At the PBEsol+SOC level, CaZn (Pm-3m) shows a theoretical energy band gap of 0.00 eV.